Compound, Space group, Case, Functional, Remark, ΔEf [eV]
CrSn4Se8, R-3m, "neutral Se vacancy (3-fold site), 26-atom cell, from the pure elements", DFT (r2SCAN), doubtful, 1.17
Mg14YSn, Amm2, "neutral point defect C_i, 32-atom cell, from the pure elements", PET-MAD-S 1.6 (machine-learned potential), -, -0.01
CoNi6Ge4, P3m1, "neutral point defect V_Ge (next to 8 Ni), 33-atom cell, from the pure elements", hybrid DFT (HSE06), doubtful: it includes the strain energy of another functional's geometry, 2.82
Sr2MnAsO6, I4/m, "neutral point defect V_Mn, 40-atom cell, from the pure elements", WC, doubtful: it includes the strain energy of another functional's geometry, 3.42
InAl8, I4/mmm, "neutral point defect In_Al (next to 11 Al and 1 In), 27-atom cell, Al-rich", hybrid DFT (HSE06), doubtful: it includes the strain energy of another functional's geometry, 0.05
Cs3Au2I, P4/mmm, "neutral point defect V_Au, 24-atom cell, from the pure elements", hybrid DFT (HSE06), doubtful: it includes the strain energy of another functional's geometry, 0.65
Ti4AuAg, P4/mmm, "neutral point defect Ti_Au, 24-atom cell, from the pure elements", DFT (r2SCAN), -, 1.48
ZnAl5S8, I-4m2, "neutral point defect V_S (next to 3 Al and 1 Zn), 28-atom cell, from the pure elements", vdW-DF2, doubtful: it includes the strain energy of another functional's geometry, 2.33